orthorhombic Zn2Pr (Imma)
functional: PBEsol, at 300 K with vibrations
atomic volume at room temperature with phonon contributions (PBEsol): 20.99 Å^3/atom

Li2AgBr3 (P-3m1)
functional: PBEsol, at 300 K with vibrations
atomic volume at room temperature with phonon contributions (PBEsol): 21.95 Å^3/atom

Ru2MnSb (Fm-3m)
functional: PBEsol, at 300 K with vibrations
atomic volume at room temperature with phonon contributions (PBEsol): 14.75 Å^3/atom

orthorhombic NiMoB2 (Pnma)
functional: PBEsol, at 300 K with vibrations
atomic volume at room temperature with phonon contributions (PBEsol): 9.10 Å^3/atom